Q: What does r2SCAN on r2SCAN+rVV10 geometries give for intact adsorbed BuOH on dried amorphous SiO2, with strained, exposed Si and 1.4 free OH per nm² (coverage 0.69 per nm²) (remark: one small patch, and a learned potential made the glass; the surface is metastable, as it has a lower form)?
A: The change in vacuum level on adsorption (after minus before) is -0.92 eV.

Task: estimate the r2SCAN on r2SCAN+rVV10 geometries result for reacted CO2 (inserted into a surface Si-Si bond) on Si(100)-(2×1) with the dangling bond of every dimer atom saturated by one H (coverage 0.85 × 10¹⁴ cm⁻²) (remark: other products may be lower).
Answer: change in vacuum level on adsorption (after minus before) 0.68 eV

Task: estimate the r2SCAN on r2SCAN+rVV10 geometries result for the adsorbed product of the step O-H* + AlCl3 → O-AlCl2* + HCl on hydroxyl-terminated α-Al2O3(0001) at a bridging OH coverage of 15.3 nm⁻² (coverage 0.73 × 10¹⁴ cm⁻²) (remark: the product may have lower forms).
Answer: change in vacuum level on adsorption (after minus before) 1.41 eV

Task: estimate the r2SCAN on r2SCAN+rVV10 geometries result for intact adsorbed PH3 on bare (-111) surface of monoclinic HfO2 (coverage 0.76 × 10¹⁴ cm⁻²).
Answer: change in vacuum level on adsorption (after minus before) -0.50 eV